First-principles data

BaKTeF [P4/nmm]
functional: RS-DDH
calculated minimum direct band gap: 3.538 eV

Ga₆AsP₅ [C222], uniaxially strained by +1.6% along [010]
functional: DFT-PBEsol
calculated minimum direct band gap: 1.340 eV

GaNa₄I₅ [C2/m]
functional: DFT-HSE06
calculated minimum direct band gap: 4.026 eV

PbTiBa₂O₆ [P4/mmm], in the unit cell of Ba₂TiRuO₆
functional: optPBE-vdW
calculated minimum direct band gap: 1.186 eV

cubic double perovskite WZnBa₂O₆
functional: DFT-HSE06
calculated minimum direct band gap: 4.394 eV

GaSc₅N₆ [C2/m], (001) plane strained biaxially by +3%
functional: DFT-HSE06
calculated minimum direct band gap: 2.358 eV
hole effective mass (harmonic mean over directions): 0.409 m_e
mean in-plane stress (negative in compression): 13.85 GPa

C10H4N2S2 [P-1], at 4 GPa
functional: DD-r2SCANH
calculated minimum direct band gap: 3.127 eV

Hg2Be3Se3Te2 [Cm], +1% uniaxial strain along [010]
functional: DFT-r2SCAN
calculated minimum direct band gap: 0.957 eV

NaCaLuH6 [P-6], +1.6% biaxial strain in the (11-20) plane, other dimensions held
functional: DFT-r2SCAN
calculated minimum direct band gap: 4.068 eV

ZnPo [P6₃mc], (0001) plane strained biaxially by +1%
functional: r2SCAN0
calculated minimum direct band gap: 1.421 eV
strain energy: 1.883 meV per atom
mean in-plane stress (negative in compression): 0.939 GPa

Ruddlesden-Popper TiSr₂O₄, +1.5% [110]/[001] shear strain
functional: SOGGA11
calculated minimum direct band gap: 2.130 eV

C₆H₁₀S₂ [P2₁/c]
functional: HISS
calculated minimum direct band gap: 5.318 eV
hole effective mass (harmonic mean over directions): 1.458 m_e

ordered Sn₂HgS₁.₅Te₁.₅ [Pm], under 4 GPa
functional: HLE17
calculated minimum direct band gap: 0.978 eV

PtFeHf₂Sb₂ [I4̄2d], (001) plane strained biaxially by +2.4%
functional: DFT-PBEsol
calculated minimum direct band gap: 1.016 eV

ordered NaAlAs₀.₇₅P₀.₂₅ [P1], in the unit cell of Na₄In₄As₃P
functional: sX-LDA
calculated minimum direct band gap: 0.846 eV

Sc₂S₂Se [R3̄m]
functional: DD-r2SCANH
calculated minimum direct band gap: 3.383 eV